Computed values

Formula  Case  Functional  Remark  Result
dissociation of adsorbed CH3O into HCHO* and H* on Si-terminated t-WSi2(112) (tetragonal)  -  optB88-vdW//rev-vdW-DF2  not checked against measurements  reaction energy relative to isolated adsorbed species, without coadsorbate interactions 0.28 eV
reaction Ru(cymene)* → Ru* + cymene* on Ru(10-15)  cymene: p-cymene  r2SCAN+rVV10//rev-vdW-DF2  this method puts whole depositions too far uphill  reaction energy relative to isolated adsorbed species, without coadsorbate interactions 0.23 eV
CH3CCH* dissociation to CH3C* + CH* on Al3Ti(110)-Al  -  r2SCAN+rVV10//rev-vdW-DF2  not checked against measurements  reaction energy relative to isolated adsorbed species, without coadsorbate interactions 0.35 eV
(111) surface of silicon with one H atop every top-layer Si atom  etch step (*Si)SiF3 → *SiF + SiF2(g) (SiF2 leaving), 1.15 nm^2 surface supercell  HSE06-D3(BJ)//r2SCAN+rVV10  not checked against measurements  ΔE to the adsorbed final state, prior to desorption 2.06 eV
cyclo[CH(SiCl2)CHCHCHCH](ads) → C5H5(ads) + SiCl2(ads) over Si-terminated NiSi2 (111)  -  r2SCAN+rVV10//rev-vdW-DF2  not checked against measurements  reaction energy relative to isolated adsorbed species, without coadsorbate interactions 0.90 eV
decomposition of surface-bound CH3COH to surface-bound CH3CO and hydrogen adatom on Rh(111)  -  rev-vdW-DF2  not checked against measurements  reaction energy relative to isolated adsorbed species, without coadsorbate interactions -0.59 eV
reaction ScCp2Cl* + Al* → ScCp2* + AlCl* on Al/Sc-terminated Al3Sc(111)  -  rev-vdW-DF2  this method puts whole depositions too far uphill  reaction energy relative to isolated adsorbed species, without coadsorbate interactions 0.07 eV
loss of one ligand from Al(N(CH3)2)3* to form Al(N(CH3)2)2* and N(CH3)2* on aluminum/rhodium-terminated RhAl(110)  -  rev-vdW-DF2  this method puts whole depositions too far uphill  reaction energy relative to isolated adsorbed species, without coadsorbate interactions -0.05 eV
*CH3C(CH3)O + *O → *CH3C(CH2)O + *OH on Mo(110)  -  RPBE//rev-vdW-DF2  not checked against measurements  reaction energy relative to isolated adsorbed species, without coadsorbate interactions 0.55 eV
F-covered Nb(110) (7.3 F atoms per nm² on the terrace)  etch step *NbF2 + *F → NbF3(g) (the Nb is an adatom, and takes F from the terrace), 1.23 nm^2 surface supercell  RPBE//r2SCAN+rVV10  not checked against measurements; the open-shell product is less sure  ΔE to the separated products 2.38 eV; energy to desorb the gaseous product 1.77 eV
amorphous TiO2 with 4.1 OH per 100 Å² of surface  reaction O-H* + TiCl4 → O-TiCl3* + HCl at a full inhibitor layer of butanethiol (bound by BuSH + OH* → C4H9S* + H2O; 2.7 per nm²), simulation cell cross-section 1.46 nm²  HSE06-D3(BJ)//r2SCAN+rVV10  not checked against measurements; one patch of a glass that a learned potential made  ΔE_rxn (separated reactants → adsorbed products) -0.96 eV
HF* dissociation to F* and H* on the Si-terminated (112) surface of tetragonal MoSi2  -  optB88-vdW//rev-vdW-DF2  not checked against measurements  reaction energy relative to isolated adsorbed species, without coadsorbate interactions -2.05 eV
the reaction Mo(HCl)(NH)Cl2* → Mo(NH)Cl2* + HCl* on Mo/N-terminated β-Mo2N(001)  -  r2SCAN+rVV10//rev-vdW-DF2  this method puts whole depositions too far uphill  reaction energy relative to isolated adsorbed species, without coadsorbate interactions -0.04 eV
the reaction Ni(CH3N(CH3)CH2CHN(CH3)CH3)* → Ni* + CH3N(CH3)CH2CHN(CH3)CH3* on Ni-terminated δ-Ni2Si(100) (axes b < a < c)  -  RPBE//rev-vdW-DF2  this method puts whole depositions too far uphill  reaction energy relative to isolated adsorbed species, without coadsorbate interactions 0.08 eV
cyclo[C(CHCH)CHCHCHCH]* + * → cyclo[C(CHC)CHCHCHCH]* + H* over Ir(111)  -  rev-vdW-DF2  not checked against measurements  reaction energy relative to isolated adsorbed species, without coadsorbate interactions 0.06 eV
alpha-cristobalite SiO2 (101) surface, single silanol coverage 4.9 /nm²  reaction O-SiMe2(NMe2)* + O → O-SiMe2(NMeCH2)* + OH (hydrogen abstraction by a radical; following O-H* + SiMe2(NMe2)2 → O-SiMe2(NMe2)* + HNMe2; the grafted Si is bonded to one O of the surface), periodic surface cell, 1.63 nm²  RPBE//r2SCAN+rVV10  not checked against measurements  energy of reaction between isolated reactants and isolated products -0.66 eV
surface step CH3C(C)CCH2(ads) → CH3CC(ads) + CH2C(ads) on CsCl-structured RuSi(110) with mixed Ru/Si termination  -  optB88-vdW//rev-vdW-DF2  not checked against measurements  reaction energy relative to isolated adsorbed species, without coadsorbate interactions 0.50 eV
reaction SiH3SiH2* → SiH3* + SiH2* on Si/Ti-terminated C54-TiSi2(131) (axes a < b < c)  -  RPBE//rev-vdW-DF2  not checked against measurements; an adsorbate has partly split  reaction energy relative to isolated adsorbed species, without coadsorbate interactions -0.81 eV
Nb(CH3)3Cl2 + SiCl3 → Nb(CH3)3Cl + SiCl4 reaction with all species adsorbed on Si-terminated NbSi2(10-12)  -  RPBE//rev-vdW-DF2  this method puts whole depositions too far uphill  reaction energy relative to isolated adsorbed species, without coadsorbate interactions -0.36 eV
Si2H6* dissociation to 2 SiH3* on the Ni/Si termination of NiSi(111)  -  rev-vdW-DF2  not checked against measurements  reaction energy relative to isolated adsorbed species, without coadsorbate interactions -1.41 eV
4H-SiC(0001) with single-bilayer steps and hydrogen passivation everywhere but the reaction site  reaction BH3(g) → BH2* + H* (dissociative adsorption; BH2 goes to the C atom and H to the Si atom) at an atom of a step's edge and a top atom bonded to it (bare C and bare Si), periodic surface cell, 2.62 nm²  ωB97M-V//r2SCAN+rVV10  not checked against measurements  product energy referenced to the separated reactants -3.28 eV
the reaction AlHF2* → AlF2* + H* on W(110)  -  r2SCAN+rVV10//rev-vdW-DF2  this method puts whole depositions too far uphill  reaction energy relative to isolated adsorbed species, without coadsorbate interactions -0.10 eV
beta-Si3N4 (0001) with 6.0 OH and 6.0 NH groups per nm²  reaction O-H* + HfCl4 → O-HfCl3* + HCl at a full inhibitor layer of (dimethylamino)trimethylsilane (bound by SiMe3(NMe2) + H* → SiC3H9* + C2H7N; 2.0 per nm²), less one molecule per cell,, simulation cell cross-section 1.50 nm²  r2SCAN+rVV10  not checked against measurements; the slab has a lower form  ΔE, separated reactants → separated products -0.23 eV
surface reaction TiBr* → Ti* + Br* on the N/Ti-terminated TiN(100) surface  -  rev-vdW-DF2  this method puts whole depositions too far uphill  reaction energy relative to isolated adsorbed species, without coadsorbate interactions 0.97 eV